{"formula": "pair of neutral B and Hf atoms in vacuum", "case": "lowest electronic state found, spin-unrestricted", "xc": "scalar-relativistic r²SCAN", "⟨S**2⟩ at r = 1 Å": 0.76, "⟨S**2⟩ at r = 1.1 Å": 0.76, "⟨S**2⟩ at r = 1.2 Å": 0.75, "⟨S**2⟩ at r = 1.3 Å": 0.75, "⟨S**2⟩ at r = 1.4 Å": 0.75, "⟨S**2⟩ at r = 1.5 Å": 0.77}
{"formula": "pair of neutral Mn and Mo atoms in vacuum", "case": "lowest electronic state found, spin-unrestricted", "xc": "scalar-relativistic r²SCAN", "⟨S**2⟩ at r = 2 Å": 3.87, "⟨S**2⟩ at r = 2.2 Å": 4.61}
{"formula": "pair of neutral Be atoms in vacuum", "case": "lowest electronic state found, spin-unrestricted", "xc": "scalar-relativistic r²SCAN", "⟨S**2⟩ at r = 2 Å": 0.74, "⟨S**2⟩ at r = 2.2 Å": 0.68}
{"formula": "pair of neutral Na and Ca atoms in vacuum", "case": "lowest electronic state found, spin-unrestricted", "xc": "scalar-relativistic r²SCAN", "⟨S**2⟩ at r = 0.4 Å": 0.75, "⟨S**2⟩ at r = 0.45 Å": 1.24, "⟨S**2⟩ at r = 0.5 Å": 3.75, "⟨S**2⟩ at r = 0.6 Å": 3.75, "⟨S**2⟩ at r = 0.7 Å": 3.75, "⟨S**2⟩ at r = 0.8 Å": 0.77}
{"formula": "pair of neutral K and Lu atoms in vacuum", "case": "lowest electronic state found, spin-unrestricted", "xc": "scalar-relativistic r²SCAN", "⟨S**2⟩ at r = 1.3 Å": 1.01, "⟨S**2⟩ at r = 1.4 Å": 1.01, "⟨S**2⟩ at r = 1.5 Å": 2.01, "⟨S**2⟩ at r = 1.6 Å": 2.01, "⟨S**2⟩ at r = 1.8 Å": 2.04, "⟨S**2⟩ at r = 2 Å": 2.02}
{"formula": "an isolated pair of neutral B and Y atoms", "case": "lowest electronic state found, spin-unrestricted", "xc": "scalar-relativistic r²SCAN", "⟨S**2⟩ at r = 0.9 Å": 0.00, "⟨S**2⟩ at r = 1 Å": 0.00, "⟨S**2⟩ at r = 1.1 Å": 0.00, "⟨S**2⟩ at r = 1.2 Å": 0.00, "⟨S**2⟩ at r = 1.3 Å": 0.00, "⟨S**2⟩ at r = 1.4 Å": 0.00}
{"formula": "pair of neutral Ga and Ba atoms in vacuum", "case": "lowest electronic state found, spin-unrestricted", "xc": "scalar-relativistic r²SCAN", "⟨S**2⟩ at r = 0.3 Å": 0.75, "⟨S**2⟩ at r = 0.35 Å": 0.75, "⟨S**2⟩ at r = 0.4 Å": 0.75, "⟨S**2⟩ at r = 0.45 Å": 3.75, "⟨S**2⟩ at r = 0.5 Å": 3.76, "⟨S**2⟩ at r = 0.6 Å": 8.75}
{"formula": "pair of neutral Sn and Bi atoms in vacuum", "case": "lowest electronic state found, spin-unrestricted", "xc": "scalar-relativistic r²SCAN", "⟨S**2⟩ at r = 0.4 Å": 3.76, "⟨S**2⟩ at r = 0.45 Å": 3.76, "⟨S**2⟩ at r = 0.5 Å": 0.75, "⟨S**2⟩ at r = 0.6 Å": 3.76, "⟨S**2⟩ at r = 0.7 Å": 3.76, "⟨S**2⟩ at r = 0.8 Å": 3.76}
{"formula": "an isolated pair of neutral Nb and Cs atoms", "case": "lowest electronic state found, spin-unrestricted", "xc": "scalar-relativistic r²SCAN", "⟨S**2⟩ at r = 2.4 Å": 12, "⟨S**2⟩ at r = 2.6 Å": 12, "⟨S**2⟩ at r = 2.8 Å": 12}
{"formula": "pair of neutral Mn and Ge atoms in vacuum", "case": "lowest electronic state found, spin-unrestricted", "xc": "scalar-relativistic r²SCAN", "⟨S**2⟩ at r = 2 Å": 4.99, "⟨S**2⟩ at r = 2.2 Å": 5.34}
{"formula": "an isolated pair of neutral Ga and Xe atoms", "case": "lowest electronic state found, spin-unrestricted", "xc": "scalar-relativistic r²SCAN", "⟨S**2⟩ at r = 0.7 Å": 3.76, "⟨S**2⟩ at r = 0.8 Å": 0.80, "⟨S**2⟩ at r = 0.9 Å": 0.77, "⟨S**2⟩ at r = 1 Å": 0.77, "⟨S**2⟩ at r = 1.1 Å": 0.76, "⟨S**2⟩ at r = 1.2 Å": 0.76}
{"formula": "an isolated pair of neutral Si and Cs atoms", "case": "lowest electronic state found, spin-unrestricted", "xc": "scalar-relativistic r²SCAN", "⟨S**2⟩ at r = 1.2 Å": 0.77, "⟨S**2⟩ at r = 1.3 Å": 0.77, "⟨S**2⟩ at r = 1.4 Å": 0.77, "⟨S**2⟩ at r = 1.5 Å": 0.77, "⟨S**2⟩ at r = 1.6 Å": 0.77, "⟨S**2⟩ at r = 1.8 Å": 0.77}
{"formula": "pair of neutral Sc and Ga atoms in vacuum", "case": "lowest electronic state found, spin-unrestricted", "xc": "scalar-relativistic r²SCAN", "⟨S**2⟩ at r = 0.5 Å": 2.01, "⟨S**2⟩ at r = 0.6 Å": 6.02, "⟨S**2⟩ at r = 0.7 Å": 6.02, "⟨S**2⟩ at r = 0.8 Å": 6.02, "⟨S**2⟩ at r = 0.9 Å": 6.02, "⟨S**2⟩ at r = 1 Å": 6.02}
{"formula": "pair of neutral Sn and Sb atoms in vacuum", "case": "lowest electronic state found, spin-unrestricted", "xc": "scalar-relativistic r²SCAN", "⟨S**2⟩ at r = 0.35 Å": 0.76, "⟨S**2⟩ at r = 0.4 Å": 0.76, "⟨S**2⟩ at r = 0.45 Å": 0.76, "⟨S**2⟩ at r = 0.5 Å": 0.75, "⟨S**2⟩ at r = 0.6 Å": 3.76, "⟨S**2⟩ at r = 0.7 Å": 3.76}
{"formula": "pair of neutral Se and La atoms in vacuum", "case": "lowest electronic state found, spin-unrestricted", "xc": "scalar-relativistic r²SCAN", "⟨S**2⟩ at r = 0.7 Å": 3.80, "⟨S**2⟩ at r = 0.8 Å": 0.86, "⟨S**2⟩ at r = 0.9 Å": 0.75, "⟨S**2⟩ at r = 1 Å": 0.75, "⟨S**2⟩ at r = 1.1 Å": 3.76, "⟨S**2⟩ at r = 1.2 Å": 3.76}
{"formula": "pair of neutral Zn and La atoms in vacuum", "case": "lowest electronic state found, spin-unrestricted", "xc": "scalar-relativistic r²SCAN", "⟨S**2⟩ at r = 0.7 Å": 3.76, "⟨S**2⟩ at r = 0.8 Å": 3.79, "⟨S**2⟩ at r = 0.9 Å": 0.77, "⟨S**2⟩ at r = 1 Å": 0.77, "⟨S**2⟩ at r = 1.1 Å": 0.77, "⟨S**2⟩ at r = 1.2 Å": 0.77}
{"formula": "pair of neutral Cr and Co atoms in vacuum", "case": "lowest electronic state found, spin-unrestricted", "xc": "scalar-relativistic r²SCAN", "⟨S**2⟩ at r = 1.1 Å": 3.76, "⟨S**2⟩ at r = 1.2 Å": 3.76, "⟨S**2⟩ at r = 1.3 Å": 3.77, "⟨S**2⟩ at r = 1.4 Å": 3.79, "⟨S**2⟩ at r = 1.5 Å": 3.89, "⟨S**2⟩ at r = 1.6 Å": 3.99}
{"formula": "pair of neutral Ne and Rb atoms in vacuum", "case": "lowest electronic state found, spin-unrestricted", "xc": "scalar-relativistic r²SCAN", "⟨S**2⟩ at r = 3 Å": 0.75}
{"formula": "pair of neutral H and Pd atoms in vacuum", "case": "lowest electronic state found, spin-unrestricted", "xc": "scalar-relativistic r²SCAN", "⟨S**2⟩ at r = 0.6 Å": 0.75, "⟨S**2⟩ at r = 0.7 Å": 0.75, "⟨S**2⟩ at r = 0.8 Å": 0.75, "⟨S**2⟩ at r = 0.9 Å": 0.75, "⟨S**2⟩ at r = 1 Å": 0.75, "⟨S**2⟩ at r = 1.1 Å": 0.75}
{"formula": "pair of neutral Ba and W atoms in vacuum", "case": "lowest electronic state found, spin-unrestricted", "xc": "scalar-relativistic r²SCAN", "⟨S**2⟩ at r = 2.6 Å": 6.23}
{"formula": "pair of neutral H and Li atoms in vacuum", "case": "lowest electronic state found, spin-unrestricted", "xc": "scalar-relativistic r²SCAN", "⟨S**2⟩ at r = 0.25 Å": 0.64, "⟨S**2⟩ at r = 0.3 Å": 0.75, "⟨S**2⟩ at r = 0.35 Å": 0.80, "⟨S**2⟩ at r = 0.4 Å": 0.75, "⟨S**2⟩ at r = 0.45 Å": 0.48, "⟨S**2⟩ at r = 0.5 Å": 0.00}
{"formula": "pair of neutral Be and Y atoms in vacuum", "case": "lowest electronic state found, spin-unrestricted", "xc": "scalar-relativistic r²SCAN", "⟨S**2⟩ at r = 0.8 Å": 0.76, "⟨S**2⟩ at r = 0.9 Å": 0.76, "⟨S**2⟩ at r = 1 Å": 0.77, "⟨S**2⟩ at r = 1.1 Å": 0.77, "⟨S**2⟩ at r = 1.2 Å": 0.78, "⟨S**2⟩ at r = 1.3 Å": 0.80}
{"formula": "pair of neutral H and Ca atoms in vacuum", "case": "lowest electronic state found, spin-unrestricted", "xc": "scalar-relativistic r²SCAN", "⟨S**2⟩ at r = 0.25 Å": 0.76, "⟨S**2⟩ at r = 0.3 Å": 0.76, "⟨S**2⟩ at r = 0.35 Å": 0.76, "⟨S**2⟩ at r = 0.4 Å": 0.76, "⟨S**2⟩ at r = 0.45 Å": 0.76, "⟨S**2⟩ at r = 0.5 Å": 0.76}
{"formula": "pair of neutral C and Ti atoms in vacuum", "case": "lowest electronic state found, spin-unrestricted", "xc": "scalar-relativistic r²SCAN", "⟨S**2⟩ at r = 1.4 Å": 0.20}